DFT results

formula, case, functional, remark, result
amorphous InGaZnO4 of low density (5.24 g/cm³), "Zn atom (bonded to 4 O at 1.88 to 2.06 Å), defect-free, quenched sample 5", r2SCAN with semicore states, such values missed their lab check; a learned potential made the glass, QCC C_Q for Zn-67 25.9 MHz
amorphous oxide with a metal composition of In:Ga:Zn = 2:1:2, "Zn atom (bonded to 4 O; 2.28 Å from the defect) at interstitial H (charge -1; as a hydroxyl; nearest metals Zn at 2.3 Å, Ga at 2.5 Å, Ga at 2.5 Å, Zn at 2.6 Å and Zn at 2.8 Å)", HSE06 on r2SCAN geometries, "such values missed their lab check; a learned potential made the glass; metals trap two of the electrons, and in HSE06 such forms are almost never as stable as charge +1", QCC C_Q for Zn-67 21.2 MHz
amorphous oxide with a metal composition of In:Ga:Zn = 1:2:1, "Zn atom (bonded to 4 O; 3.97 Å from the defect) at an O vacancy holding two H (charge 0; as two H on metals; the missing O was bonded to 1 In, 2 Ga and 1 Zn; nearest metals Ga at 1.8 Å, Ga at 2.1 Å, In at 2.1 Å, Zn at 2.6 Å and Zn at 3.6 Å)", LAK on r2SCAN geometries, such values missed their lab check; a learned potential made the glass, QCC C_Q for Zn-67 18.0 MHz
a-InZnO (In:Zn = 1:5), "Zn atom (bonded to 4 O; 3.03 Å from the defect) at an O vacancy (charge +2; the missing O was bonded to 4 Zn; nearest metals Zn at 1.7 Å, Zn at 2.1 Å, Zn at 2.9 Å, Zn at 2.9 Å and Zn at 3.0 Å)", r2SCAN, such values missed their lab check; a learned potential made the glass, QCC C_Q for Zn-67 -13.6 MHz; electric field gradient asymmetry parameter 0.85
a-InZnO (In:Zn = 1:3), "Zn atom (bonded to 4 O at 1.94 to 2.02 Å), quenched structure 1, no defects", LAK on r2SCAN geometries, such values missed their lab check; a learned potential made the glass, QCC C_Q for Zn-67 16.1 MHz
amorphous oxide with a metal composition of In:Ga:Zn = 1:1:4, "Zn atom (bonded to 4 O; 3.52 Å from the defect) at an O vacancy holding one H (charge +1; as H on metal; the missing O was bonded to 4 Zn; nearest metals Zn at 2.1 Å, Zn at 2.3 Å, Zn at 2.4 Å, Zn at 2.6 Å and Zn at 3.3 Å)", LAK on r2SCAN geometries, such values missed their lab check; a learned potential made the glass; includes a lasting rearrangement of the glass, QCC C_Q for Zn-67 26.9 MHz